Calculated properties

| crystal | case | theory | remark | result |
|---|---|---|---|---|
| indium gallium oxide (amorphous, 3 In per 1 Ga) | O atom (bonded to 4 In; 2.98 Å from the defect) at interstitial H (charge +1; as a hydroxyl; nearest metals Ga at 2.4 Å, In at 2.6 Å, In at 2.7 Å, In at 2.8 Å and In at 3.1 Å) | DFT-r2SCAN | such values missed their lab check; a learned potential made the glass | quadrupole coupling C_Q of ¹⁷O 2.81 MHz; field-gradient asymmetry η 0.54 |
| gallium zinc oxide (amorphous, 2 Ga per 1 Zn) | O atom (bonded to 2 Ga and 1 Zn; 3.06 Å from the defect) at interstitial H (charge -1; as H on metal; nearest metals Zn at 1.7 Å, Ga at 1.7 Å, Ga at 2.8 Å, Ga at 3.0 Å and Ga at 3.4 Å) | LAK on r²SCAN geometries | such values missed their lab check; a learned potential made the glass; usually not the lowest form at this charge | quadrupole coupling C_Q of ¹⁷O 4.35 MHz |
| indium zinc oxide (amorphous, 1 In per 2 Zn) | O atom (bonded to 1 In and 3 Zn at 1.91 to 2.12 Å) (the higher in coupling of 2 such), undefected host, quenched structure no. 7 | HSE06 on r²SCAN geometries | such values missed their lab check; a learned potential made the glass | quadrupole coupling C_Q of ¹⁷O 3.13 MHz |
| amorphous InGaZnO4 (cooled at 3 K/ps) | O atom (bonded to 2 Ga and 1 Zn at 1.84 to 1.93 Å), defect-free, quenched sample 6 | HSE06 on r²SCAN geometries | such values missed their lab check; a learned potential made the glass | quadrupole coupling C_Q of ¹⁷O 5.37 MHz |
| amorphous phase of In-Ga-Zn-O with 2:3:1 cation stoichiometry | O atom (bonded to 1 In and 2 Ga; to 2 In and 2 Ga without the defect; 3.28 Å from the defect) at an O vacancy holding one H (charge +1; as H on metal; the missing O was bonded to 1 In, 1 Ga and 2 Zn; nearest metals Zn at 1.9 Å, Zn at 2.0 Å, Ga at 2.1 Å, In at 2.4 Å and In at 3.3 Å) | LAK on r²SCAN geometries | such values missed their lab check; a learned potential made the glass | quadrupole coupling C_Q of ¹⁷O -2.73 MHz |
| amorphous In-Ga-Zn oxide (In:Ga:Zn = 1:3:6) | O atom (bonded to 1 In, 1 Ga and 1 Zn; 2.66 Å from the defect) at an O vacancy holding one H (charge -1; as H on metal; the missing O was bonded to 1 Ga and 3 Zn; nearest metals Zn at 1.5 Å, Ga at 1.7 Å, Zn at 2.0 Å, Zn at 2.3 Å and Ga at 3.4 Å) | LAK on r²SCAN geometries | such values missed their lab check; a learned potential made the glass; metals trap two of the electrons, and in HSE06 such forms are almost never as stable as charge +1 | quadrupole coupling C_Q of ¹⁷O 4.71 MHz |
| gallium zinc oxide (amorphous, 1 Ga per 5 Zn) | O atom (bonded to 5 Zn at 1.96 to 2.37 Å), undefected host, quenched structure no. 6 | DFT-r2SCAN | such values missed their lab check; a learned potential made the glass | quadrupole coupling C_Q of ¹⁷O -2.65 MHz; field-gradient asymmetry η 0.52 |
| amorphous phase of In-Ga-Zn-O with 1:1:2 cation stoichiometry | O atom (bonded to 1 In, 1 Ga and 2 Zn; 3.47 Å from the defect) at an O vacancy (charge +2; the missing O was bonded to 1 Ga and 2 Zn; nearest metals Zn at 2.4 Å, Zn at 2.5 Å, Ga at 3.0 Å, Zn at 3.1 Å and Ga at 3.3 Å) | DFT-r2SCAN | such values missed their lab check; a learned potential made the glass | quadrupole coupling C_Q of ¹⁷O -2.45 MHz; field-gradient asymmetry η 0.81 |
| amorphous phase of In-Ga-Zn-O with 2:1:3 cation stoichiometry | O atom (bonded to 1 In, 1 Ga and 2 Zn; 2.80 Å from the defect) at interstitial H (charge -1; as a hydroxyl; nearest metals Zn at 2.3 Å, Zn at 2.4 Å, Ga at 2.7 Å, Zn at 2.9 Å and Ga at 3.0 Å) | DFT-r2SCAN | such values missed their lab check; a learned potential made the glass; it may ionize in a larger cell; metals trap two of the electrons, and in HSE06 such forms are almost never as stable as charge +1; the sign means little, as η is near 1 | quadrupole coupling C_Q of ¹⁷O -3.28 MHz; field-gradient asymmetry η 0.92 |
| indium zinc oxide (amorphous, 1 In per 5 Zn) | O atom (neighbours Zn at 1.97 Å (which has 4 O), Zn at 2.01 Å (4 O), Zn at 2.01 Å (4 O), Zn at 2.10 Å (4 O); 2.02 Å from the defect) at an O vacancy (charge +2; the missing O was bonded to 4 Zn; nearest metals Zn at 1.9 Å, Zn at 2.0 Å, Zn at 2.1 Å, Zn at 2.9 Å and Zn at 3.3 Å) | HSE06 on r²SCAN geometries | such values missed their lab check; a learned potential made the glass | quadrupole coupling C_Q of ¹⁷O 1.87 MHz; field-gradient asymmetry η 0.89 |
| amorphous phase of In-Ga-Zn-O with 4:1:1 cation stoichiometry | O atom (bonded to 4 In at 2.13 to 2.40 Å), undefected host, quenched structure no. 6 | HSE06 on r²SCAN geometries | such values missed their lab check; a learned potential made the glass | quadrupole coupling C_Q of ¹⁷O -1.82 MHz |
| amorphous phase of In-Ga-Zn-O with 1:2:1 cation stoichiometry | O atom (bonded to 1 In, 2 Ga and 1 Zn; 2.54 Å from the defect) at interstitial H (charge +1; as a hydroxyl; nearest metals Zn at 2.3 Å, In at 2.4 Å, Ga at 2.6 Å, In at 2.6 Å and Ga at 2.8 Å) | HSE06 on r²SCAN geometries | such values missed their lab check; a learned potential made the glass | quadrupole coupling C_Q of ¹⁷O 2.39 MHz |
| amorphous Ga-Zn oxide (Ga:Zn = 1:2) | O atom (bonded to 1 Ga and 3 Zn; 3.04 Å from the defect) at an O vacancy holding two H (charge 0; as two H on metals; the missing O was bonded to 2 Ga and 1 Zn; nearest metals Zn at 1.7 Å, Ga at 2.3 Å, Ga at 2.3 Å, Zn at 3.4 Å and Ga at 3.4 Å) | DFT-r2SCAN | such values missed their lab check; a learned potential made the glass | quadrupole coupling C_Q of ¹⁷O -3.04 MHz; field-gradient asymmetry η 0.79 |
| gallium zinc oxide (amorphous, 1 Ga per 1 Zn) | O atom (bonded to 1 Ga and 2 Zn; 3.05 Å from the defect) at an O vacancy (charge 0; the missing O was bonded to 1 Ga and 3 Zn; nearest metals Zn at 1.6 Å, Ga at 1.6 Å, Zn at 1.8 Å, Ga at 3.0 Å and Zn at 3.0 Å) | LAK on r²SCAN geometries | such values missed their lab check; a learned potential made the glass | quadrupole coupling C_Q of ¹⁷O 3.21 MHz |
| amorphous phase of In-Ga-Zn-O with 1:4:1 cation stoichiometry | O atom (bonded to 1 In, 1 Ga and 1 Zn; 3.69 Å from the defect) at interstitial H (charge +1; as a hydroxyl; nearest metals Ga at 2.3 Å, In at 2.5 Å, In at 2.5 Å, Ga at 2.6 Å and Ga at 2.8 Å) | DFT-r2SCAN | such values missed their lab check; a learned potential made the glass | quadrupole coupling C_Q of ¹⁷O 4.79 MHz; field-gradient asymmetry η 0.89 |
| indium zinc oxide (amorphous, 5 In per 1 Zn) | O atom (bonded to 3 In and 1 Zn; 3.72 Å from the defect) at an O vacancy with one H 2.1 Å away (charge -1; as H on metal; the missing O was bonded to 3 In; the metals nearest to the vacant site are In at 1.7 Å, In at 1.8 Å, In at 2.2 Å, In at 3.6 Å and In at 3.9 Å) | LAK on r²SCAN geometries | such values missed their lab check; a learned potential made the glass; the structure isn't a minimum in HSE06; metals trap two of the electrons, and in HSE06 such forms are almost never as stable as charge +1; the sign means little, as η is near 1 | quadrupole coupling C_Q of ¹⁷O -1.88 MHz |
| amorphous phase of In-Ga-Zn-O with 5:1:3 cation stoichiometry | O atom (bonded to 3 In and 1 Zn at 2.04 to 2.21 Å), undefected host, quenched structure no. 6 | HSE06 on r²SCAN geometries | such values missed their lab check; a learned potential made the glass | quadrupole coupling C_Q of ¹⁷O 2.01 MHz |
| indium zinc oxide (amorphous, 1 In per 3 Zn) | O atom (bonded to 2 In and 2 Zn; 3.05 Å from the defect) at an O vacancy (charge +2; the missing O was bonded to 4 Zn; nearest metals Zn at 2.2 Å, Zn at 2.4 Å, Zn at 2.5 Å, Zn at 2.8 Å and Zn at 3.5 Å) | HSE06 on r²SCAN geometries | such values missed their lab check; a learned potential made the glass | quadrupole coupling C_Q of ¹⁷O 2.93 MHz |
| amorphous phase of In-Ga-Zn-O with 3:2:1 cation stoichiometry | O atom (bonded to 1 In, 2 Ga and 1 Zn; 2.45 Å from the defect) at interstitial H (charge -1; as H on metal; nearest metals Ga at 1.7 Å, In at 2.1 Å, In at 2.1 Å, In at 2.9 Å and Ga at 3.2 Å) | LAK on r²SCAN geometries | such values missed their lab check; a learned potential made the glass; usually not the lowest form at this charge | quadrupole coupling C_Q of ¹⁷O 2.20 MHz |
| amorphous In-Ga oxide (In:Ga = 1:2) | O atom (bonded to 1 In and 2 Ga; 2.93 Å from the defect) at an O vacancy (charge 0; the missing O was bonded to 1 In and 2 Ga; nearest metals Ga at 1.2 Å, In at 2.2 Å, Ga at 2.6 Å, Ga at 2.8 Å and Ga at 3.5 Å) | HSE06 on r²SCAN geometries | such values missed their lab check; a learned potential made the glass | quadrupole coupling C_Q of ¹⁷O 5.25 MHz |
| amorphous phase of In-Ga-Zn-O with 2:1:1 cation stoichiometry | O atom (bonded to 3 In and 1 Zn; 3.41 Å from the defect) at an O vacancy (charge 0; the missing O was bonded to 2 In, 1 Ga and 1 Zn; nearest metals Ga at 2.2 Å, Zn at 2.2 Å, In at 2.3 Å, In at 2.6 Å and In at 3.0 Å) | DFT-r2SCAN | such values missed their lab check; a learned potential made the glass; includes a lasting rearrangement of the glass | quadrupole coupling C_Q of ¹⁷O 1.74 MHz; field-gradient asymmetry η 0.80 |
| gallium zinc oxide (amorphous, 5 Ga per 1 Zn) | O atom (bonded to 3 Ga and 1 Zn at 1.83 to 2.44 Å), undefected host, quenched structure no. 3 | HSE06 on r²SCAN geometries | such values missed their lab check; a learned potential made the glass | quadrupole coupling C_Q of ¹⁷O 4.38 MHz |
| indium gallium oxide (amorphous, 1 In per 1 Ga) | O atom (bonded to 1 In and 2 Ga; 3.56 Å from the defect) at interstitial H (charge -1; as a hydroxyl; nearest metals Ga at 2.4 Å, In at 2.7 Å, In at 2.8 Å, Ga at 3.0 Å and Ga at 3.1 Å) | HSE06 on r²SCAN geometries | such values missed their lab check; a learned potential made the glass; it may ionize in a larger cell; metals trap two of the electrons, and in HSE06 such forms are almost never as stable as charge +1 | quadrupole coupling C_Q of ¹⁷O 4.75 MHz |
| indium zinc oxide (amorphous, 2 In per 1 Zn) | O atom (bonded to 3 In; 3.50 Å from the defect) at an O vacancy with one H 4.4 Å away (charge -1; as H on metal; the missing O was bonded to 2 In and 2 Zn; the metals nearest to the vacant site are In at 1.8 Å, In at 2.0 Å, Zn at 2.2 Å, Zn at 3.2 Å and In at 3.5 Å) | DFT-r2SCAN | such values missed their lab check; a learned potential made the glass; the structure isn't a minimum in HSE06; it may ionize in a larger cell; metals trap two of the electrons, and in HSE06 such forms are almost never as stable as charge +1 | quadrupole coupling C_Q of ¹⁷O 4.92 MHz; field-gradient asymmetry η 0.21 |